DFT (r2SCAN) run on Co1 Fe6 Pt1 Rh1 (P3̄m1, trigonal), (112̄0)-oriented surface finished: work function = 4.8 eV
DFT (r2SCAN) run on Ca4 Cr6 Li1 O26 Sr6 (P3̄, trigonal), (011̄2)-oriented surface finished: work function = 3.7 eV
DFT (r2SCAN) run on Co1 Si2 Y1 (Cmcm, orthorhombic), (001)-oriented surface, no spin finished: work function = 4.1 eV
DFT (r2SCAN) run on Nb2 Tc1 (I4/mmm, tetragonal), (211)-oriented surface finished: work function = 3.7 eV
DFT (r2SCAN) run on Mo5B3 (I4/mcm), (001) surface finished: work function = 4.5 eV
DFT (r2SCAN) run on Fe5 Ga6 Pd1 (Immm, orthorhombic), (100)-oriented surface finished: work function = 4.5 eV
r²SCAN+rVV10 run on Cu3 Hg1 S8 (C2/m, monoclinic), (111)-oriented surface finished: work function = 5.2 eV
DFT (r2SCAN) run on Ir1 Mn2 Rh1 (Cmmm, orthorhombic), (131)-oriented surface finished: work function = 4.4 eV
DFT (r2SCAN) run on Ni2 Y1 (P6₃/mmc, hexagonal), (101̄2)-oriented surface, no spin finished: work function = 3.0 eV
DFT (r2SCAN) run on W₂Mo₂CH₂ (Pbam, orthorhombic), (100)-oriented surface finished: work function = 4.7 eV
DFT (r2SCAN) run on Al1 Mn1 Ta1 (Imma, orthorhombic), (103)-oriented surface finished: work function = 4.4 eV
DFT (r2SCAN) run on NbMoAs2 (P21/m), (10-1) surface finished: work function = 4.5 eV